Simulation summary

Q: What does DFT-LDA give for tetragonal (P42/nmc) Hf0.5Zr0.5O2 doped with 18.8 at.% Ge (cation basis) (stress-free, one quasi-random Hf13Zr13Ge6O64 cell) (remark: not checked against measurements; the tetragonal cell is distorted, and is tetragonal only on average)?
A: The direction-averaged optical permittivity is 5.19.

Q: What does DFT (PBEsol) give for interstitial Br in alpha-Al2O3 in R-3c (in the lowest form on its migration path) (remark: a rival form or path lies close; not checked against measurements)?
A: The lowest principal elastic dipole moment at charge +1 and EF = Ev (positive sign: defect expands the lattice) is 26.4 eV, the median eigenvalue of Pij for q = +1 and EF = Ev (positive = lattice expansion) is 41.6 eV and the highest principal component of the elastic dipole tensor, P_max (charge state +1, Fermi level at the valence band maximum, positive for expansion of the host) is 48.1 eV.

Q: What does LAK on r2SCAN geometries give for an In atom (bonded to 6 O; 3.33 Å from the defect) at an O vacancy holding one H (charge +1; as H on metal; the missing O was bonded to 2 In and 2 Ga; nearest metals Ga at 1.8 Å, Ga at 2.1 Å, In at 2.5 Å, In at 2.5 Å and Zn at 3.2 Å) in amorphous phase of In-Ga-Zn-O with 4:2:3 cation stoichiometry (remark: such values missed their lab check, which had only other elements; a learned potential made the glass)?
A: The quadrupole coupling constant C_Q of ¹¹⁵In is -260 MHz.

Q: What does CCSD(T)//PBE0-D3(BJ) give for the gas-phase reaction SiMe3(NMe2) + HF → SiMe3F + HNMe2 (remark: not checked against measurements; the barrier from the reactants' complex may be much higher)?
A: The single-step enthalpy barrier at 298 K from separated reactants is 17.1 kJ/mol.

Task: estimate the HSE06 on r2SCAN geometries result for an H atom (neighbours Zn at 1.72 Å (which has 3 O), In at 1.80 Å (4 O); nearest O at 2.48 and 2.63 Å) at an O vacancy holding two H (charge +2; as one H on metal and a hydroxyl; the missing O was bonded to 1 In, 1 Ga and 2 Zn; nearest metals In at 1.8 Å, Zn at 2.0 Å, Zn at 2.2 Å, Ga at 2.4 Å and Zn at 3.6 Å) in amorphous phase of In-Ga-Zn-O with 2:1:1 cation stoichiometry (remark: such values missed their lab check, which had only other elements; a learned potential made the glass).
Answer: ²H quadrupole coupling C_Q (eQV_zz/h) 0.087 MHz and quadrupolar asymmetry parameter ηQ 0.07

Task: estimate the DFT (r2SCAN) result for Y/Ta co-substituted Pca2₁ Hf0.5Zr0.5O2 (Y on 6.25% of cation sites, Ta on 6.25% of cation sites) ((001) film at -2% biaxial strain, one quasi-random Hf14Zr14Y2Ta2O64 cell, single domain, axis 1 the long one and 3 along the polarization as counted from fluorite) (remark: not checked against measurements).
Answer: substrate-clamped piezoelectric constant d33,f in the out-of-plane direction -1.79 pm/V

Q: What does DFT-LDA give for P42/nmc tetragonal HfO2, Y on 18.8% of cation sites, compensating O vacancies on 4.69% of O sites (stress-free, one quasi-random Hf26Y6O61 cell) (remark: not checked against measurements; the tetragonal cell is distorted, and is tetragonal only on average; nearer to cubic than to tetragonal)?
A: The direction-averaged optical permittivity is 4.99.

Q: What does LAK give for Sr2Bi3 in Pnna (r2SCAN structure, axes c < b < a) (remark: without dispersion, so weakly bound layers or chains may lie too far apart)?
A: The Fermi velocity averaged over the Fermi surface is 6.89 ×10⁵ m/s.

Task: estimate the transition-state theory on HSE06-D3(BJ)//r2SCAN+rVV10 result for (cyclopentadienyl)tris(dimethylamido)hafnium adsorbed on a full inhibitor layer of butylphosphonic acid (bound by BuPO3H2 + OH* → PC4H10O3* + H2O; 3.4 per nm²), less one molecule per cell, on amorphous SiO2 with 4.1 OH per nm² (1.45 nm² cell) (remark: not checked against measurements; one patch of a glass that a learned potential made; the slab has a lower form; with estimated vibrations).
Answer: Arrhenius activation energy Ea,des for desorption of the intact molecule, T = 250 °C 0.98 eV, log10 of the rate coefficient for molecular desorption in s⁻¹ at 150 °C 7.4, log10 of the rate coefficient for molecular desorption in s⁻¹ at 250 °C 9.7 and log10 of the rate coefficient for molecular desorption in s⁻¹ at 350 °C 11.2

Task: estimate the DFT (r2SCAN) result for a Zn atom (bonded to 3 O and 1 H; to 4 O without the defect; 1.76 Å from the defect) at an O vacancy holding two H (charge 0; as two H on metals; the missing O was bonded to 1 In, 1 Ga and 1 Zn; nearest metals Ga at 2.0 Å, Zn at 2.2 Å, In at 2.2 Å, Ga at 3.0 Å and Zn at 3.7 Å) in a-InGaZnO4 (low density, 4.75 g/cc) (remark: not checked against measurements; a learned potential made the glass; with the core hole its sign may differ).
Answer: ΔEB(Zn 1s, initial state) with respect to the pristine-film Zn average 0.09 eV and initial-state Zn 1s core-level binding energy shift relative to the same atom in the defect-free structure 0.61 eV

Task: estimate the a collision-limit estimate on r2SCAN-D4//PBE0-D3(BJ) result for the gas-phase reaction PF3 → PF2 + F (remark: not checked against measurements).
Answer: maximum possible log10 k∞ at 200 °C, k∞ in s⁻¹ -41.5, maximum possible log10 k∞ at 300 °C, k∞ in s⁻¹ -31.2 and maximum possible log10 k∞ at 400 °C, k∞ in s⁻¹ -23.9

Task: estimate the PBEsol + Boltzmann transport with a constant mean free path result for SnPdSc in No. 190 (r2SCAN structure) (remark: not checked against measurements).
Answer: orbital magnetoresistance with the field perpendicular to the current (three-axis average, field × mean free path = 100 T nm) 2.8 %, orbital magnetoresistance with the field perpendicular to the current (three-axis average, field × mean free path = 1000 T nm) 67 %, orbital LMR at B × MFP = 100 T nm (mean of three axes) 0.84 % and orbital LMR at B × MFP = 1000 T nm (mean of three axes) 16 %

Task: estimate the ωB97M-V//ωB97X-D3(BJ) result for the gas-phase oxidative addition IrCl(CO)3 + H2O → IrH(OH)Cl(CO)3 (remark: this method missed its lab check on transition metals' reaction enthalpies).
Answer: enthalpy change from reactants to products at 298 K 48.9 kJ/mol, reaction Gibbs energy ΔrG at 100 °C and 1 bar 106.0 kJ/mol, reaction Gibbs energy ΔrG at 200 °C and 1 bar 121.4 kJ/mol, reaction Gibbs energy ΔrG at 300 °C and 1 bar 136.6 kJ/mol and reaction Gibbs energy ΔrG at 400 °C and 1 bar 151.7 kJ/mol

Task: estimate the DFT (PBEsol) result for layered hexagonal AlN (constrained planar) with 16.7% of the cations replaced by In in complete columns along the c axis (stress-free, Al40In8N48 cell) (remark: not checked against measurements).
Answer: a-axis lattice constant 3.363 angstrom and unit-cell parameter c 4.343 angstrom

Task: estimate the RPBE ΔSCF on r2SCAN+rVV10 geometries result for a Zn atom (bonded to 4 Mo of the surface) of the adsorbed product of the step ZnEt* → Zn* + Et* (earlier: ZnEt2 dissociates at its bond to Et) on clean Mo(110) surface (coverage 0.89 per nm²) (remark: its lab check passed, but had no case like this; its calibration, in a metal, may not carry over; the product may have lower forms).
Answer: EB(Zn 2p3/2) (EF = 0, calibrated to one experimental line) 1021.14 eV

Task: estimate the DFT (r2SCAN) result for a Zn atom (bonded to 4 O; 3.26 Å from the defect) at interstitial H (charge -1; as a hydroxyl; nearest metals Zn at 2.4 Å, Zn at 2.5 Å, In at 2.7 Å, Zn at 2.9 Å and Zn at 3.3 Å) in amorphous phase of In-Ga-Zn-O with 5:1:6 cation stoichiometry (remark: such values missed their lab check; a learned potential made the glass; it may ionize in a larger cell; metals trap two of the electrons, and in HSE06 such forms are almost never as stable as charge +1).
Answer: C_Q(⁶⁷Zn) -23.0 MHz and quadrupolar asymmetry parameter ηQ 0.30

Q: What does TASK give for near-interfacial V_O in an amorphous HfO2/InGaZn4O7 bilayer, both layers amorphous (0.9 Å into the amorphous InGaZn4O7 from interface 2, at a site bonded to 1 Hf + 1 In + 2 Zn) (remark: one site in one model; the glass itself may hold the carrier; a nearby site is lower; a lower state of another sort isn't counted; not converged with the cell's size; a lower structure may be missing; the same calculation in HSE06 missed its lab check)?
A: The ε(+2/+1) − E_VBM, a-InGaZn4O7 is 0.42 eV.

Q: What does DFT (PBEsol) give for La-doped wurtzite Al0.83Sc0.17N with La on 2.08% of cation sites (stress-free, one quasi-random Al39Sc8LaN48 cell, single domain) (remark: not checked against measurements)?
A: The e33 is 2.05 C m⁻², the e31 is -0.69 C m⁻², the e15 is -0.37 C m⁻² and the piezoelectric stress constant e31,f of a clamped thin film is -1.67 C m⁻².

Task: estimate the HSE06 on r2SCAN geometries result for an O atom (bonded to 1 In and 2 Ga; 3.09 Å from the defect) at interstitial H (charge +1; as a hydroxyl; nearest metals Ga at 2.4 Å, In at 2.7 Å, Ga at 2.8 Å, In at 2.9 Å and In at 3.1 Å) in amorphous In-Ga oxide (In:Ga = 1:1) (remark: such values missed their lab check; a learned potential made the glass; includes a lasting rearrangement of the glass).
Answer: ¹⁷O QCC (C_Q) 5.76 MHz

Q: What does r2SCAN+rVV10 give for GeCl4 adsorbed on H-terminated Si(100)-(2×1) with one H per dimer atom (coverage 0.85 per nm², intact) (remark: at best metastable, as a reacted form is lower in r2SCAN+rVV10)?
A: The smallest interatomic distance between non-bonded adsorbate Ge and surface H atoms is 3.10 angstrom and the largest change in Ge-Cl bond length on adsorption is 0.006 angstrom.

Task: estimate the RPBE//rev-vdW-DF2 result for scission of surface-bound CHCHCHCHC into surface-bound CHCHCH and CHC on the Al/Ir termination of IrAl(110).
Answer: activation energy from the adsorbed reactant 0.88 eV

Task: estimate the DFT (r2SCAN) result for a Ga atom (bonded to 4 O; 3.61 Å from the defect) at interstitial H (charge -1; as H on metal; nearest metals In at 1.8 Å, In at 2.1 Å, Ga at 3.3 Å, Zn at 3.4 Å and In at 3.6 Å) in amorphous phase of In-Ga-Zn-O with 2:2:1 cation stoichiometry (remark: such values missed their lab check; a learned potential made the glass; usually not the lowest form at this charge; the sign means little, as η is near 1).
Answer: ⁷¹Ga QCC (C_Q) -13.9 MHz and quadrupolar asymmetry parameter ηQ 0.99

Q: What does PBE0-D3(BJ)//ωB97X-D3(BJ) give for gaseous OiPr (name: isopropoxyl radical) (remark: not checked against measurements)?
A: The ionisation energy (vertical) is 9.88 eV, the AIE (cation rearranges) is 5.65 eV, the electron affinity (vertical) is 1.38 eV and the E(neutral) − E(anion) at the anion's equilibrium geometry is 1.74 eV.

Q: What does rev-vdW-DF2 give for SiI3N(CH3)2 on Si-terminated C54-TiSi2(111)?
A: The minimum bond length from adsorbed-species iodine to surface titanium is 3.13 angstrom, the intramolecular C–N bond length of the adsorbed species is 1.47 angstrom, the intramolecular N–Si bond length of the adsorbed species is 1.73 angstrom and the longest Si–I bond in the adsorbed species is 2.52 angstrom.

Task: estimate the hybrid DFT (HSE06) result for interstitial W in HfSiO4 in I41/amd (remark: a lower state may be missing; spin-orbit coupling matters here, and is left out; less sure for a partly filled d or f shell; the host's gap may be too narrow; this method missed its lab check).
Answer: (3+/5+) defect level above the top of the valence band 2.64 eV, (3+/5+) defect level below the bottom of the conduction band 4.58 eV, (2+/3+) defect level above the top of the valence band 3.22 eV, (2+/3+) defect level below the bottom of the conduction band 4.00 eV, (+/2+) defect level above the top of the valence band 4.39 eV and (+/2+) defect level below the bottom of the conduction band 2.83 eV

Q: What does optB88-vdW//r2SCAN+rVV10 give for the reaction [C5H9O2]* + Ru(EtCp)2 → EtCp* + [C5H9O2]Ru(EtCp)* (Ru(EtCp)2 = bis(ethylcyclopentadienyl)ruthenium) at a full inhibitor layer of pivalic acid (bound by tBuCOOH → C5H9O2* + ½ H2; 3.9 per nm²), less one molecule per cell, on bare TiN(100) (1.78 nm² cell) (remark: not checked against measurements; a lower path may exist; a structure isn't fully relaxed; from a constrained structure, not a true saddle)?
A: The transition-state level, with the zero of energy at the separated reactants is 6.69 eV.

Task: estimate the optB88-vdW//rev-vdW-DF2 result for the reaction CHOH* → CH* + OH* on Al/Ni-terminated NiAl(110) (remark: the same calculation in rev-vdW-DF2 missed its lab check).
Answer: activation energy from the adsorbed reactant 0.29 eV

Task: estimate the hybrid DFT (HSE06) result for SrAu3In3 in Pmmn (r2SCAN structure, axes a < b < c).
Answer: Sharvin conductance per unit area through the (111) plane 0.447 ×10¹⁵ S/m²

Q: What does DFT (r2SCAN) give for an O atom (bonded to 1 In and 3 Zn; 2.72 Å from the defect) at an O vacancy holding one H (charge +1; as H on metal; the missing O was bonded to 2 In and 2 Zn; nearest metals In at 2.1 Å, Zn at 2.2 Å, In at 2.5 Å, Zn at 2.7 Å and Zn at 2.7 Å) in amorphous In-Zn-O with In:Zn = 1:3 (remark: such values missed their lab check; a learned potential made the glass)?
A: The ¹⁷O QCC (C_Q) is 3.01 MHz and the quadrupolar asymmetry parameter ηQ is 0.09.

Q: What does r2SCAN with spin–orbit coupling give for NbNiP2 in Pnma (r2SCAN structure, axes b < a < c)?
A: The Sharvin conductance per unit area through the (001) plane is 0.243 ×10¹⁵ S/m², the Sharvin conductance per unit area through the (100) plane is 0.298 ×10¹⁵ S/m², the Sharvin conductance per unit area through the (010) plane is 0.282 ×10¹⁵ S/m², the Sharvin conductance per unit area through the (110) plane is 0.299 ×10¹⁵ S/m², the Sharvin conductance per unit area through the (101) plane is 0.300 ×10¹⁵ S/m² and the Sharvin conductance per unit area through the (011) plane is 0.279 ×10¹⁵ S/m².

Task: estimate the ωB97M-V//ωB97X-D3(BJ) result for the homogeneous gas-phase protolytic reaction between SiCl4 and H2O2 producing SiCl3OOH and HCl.
Answer: enthalpy change from reactants to products at 298 K -6.5 kJ/mol, reaction Gibbs energy ΔrG at 100 °C and 1 bar -7.9 kJ/mol, reaction Gibbs energy ΔrG at 200 °C and 1 bar -8.4 kJ/mol, reaction Gibbs energy ΔrG at 300 °C and 1 bar -8.9 kJ/mol and reaction Gibbs energy ΔrG at 400 °C and 1 bar -9.6 kJ/mol

Q: What does harmonic transition-state theory on optB88-vdW//rev-vdW-DF2 give for the reaction TiF4* + AlH3* → AlH3F* + TiF3* on Al-terminated Al3Ti(110) (remark: the same calculation in rev-vdW-DF2 missed its lab check on barriers)?
A: The lg(kf/s⁻¹) at 200 °C, site-normalised, unit coverages is 2.1, the lg(kf/s⁻¹) at 300 °C, site-normalised, unit coverages is 4.0, the lg(kf/s⁻¹) at 400 °C, site-normalised, unit coverages is 5.3 and the log10(k_rev/s⁻¹) at 300 °C, per site at unit coverages is 8.6.